We ran DFT-HSE06 on Sr₂HfPtO₆ [C2/m] (under 10 GPa) and found that its longest distance from Sr to its first shell of neighbours is 3.151 Å and its change in volume is -4.723 %. When Ba₂SrY₃Ag₃Sn₃ [Imm2] (ε_biax = +1% in the (100) plane) is calculated with DFT-r2SCAN, the longest distance from Sr to its first shell of neighbours is 3.330 Å and the strain normal to the (100) plane is -0.948 %. When SrZrSe₃ (strontium zirconium selenide) [Pnma] (uniaxial strain ε = -0.5% along [001]) is calculated with DFT-r2SCAN, the longest distance from Sr to its first shell of neighbours is 3.437 Å and the mean transverse strain is 0.176 %. We ran DFT-r2SCAN on SrTiN₂O₈ [C2/c] (ε_biax = -3.6% in the (100) plane) and found that its longest distance from Sr to its first shell of neighbours is 2.779 Å and its strain normal to the (100) plane is 3.147 %. We ran DFT-r2SCAN on SrHgGeSe₄ [Ama2] and found that its longest distance from Sr to its first shell of neighbours is 3.331 Å. We ran DFT-r2SCAN on SrN₆ [P2₁/m] (uniaxial strain ε = +1% along [100]) and found that its longest distance from Sr to its first shell of neighbours is 2.954 Å and its mean transverse strain is -0.258 %. When SrMg₄O₅ [C2/m] (ε_biax = +1.5% in the (001) plane) is calculated with DFT-r2SCAN, the longest distance from Sr to its first shell of neighbours is 2.524 Å and the strain normal to the (001) plane is -1.997 %. When SrMoW₅S₈ [P1] (under 10 GPa) is calculated with DFT-r2SCAN, the longest distance from Sr to its first shell of neighbours is 2.968 Å and the change in volume is -10.82 %. We ran DFT-r2SCAN on Sr4CrFeO6 [C2/m] (-1.6% uniaxial strain along [001]) and found that its longest distance from Sr to its first shell of neighbours is 2.650 Å and its mean transverse strain is 0.467 %. When SrAu₂SnSe₄ [I222] (under 8 GPa) is calculated with DFT-r2SCAN, the longest distance from Sr to its first shell of neighbours is 3.075 Å and the change in volume is -17.07 %.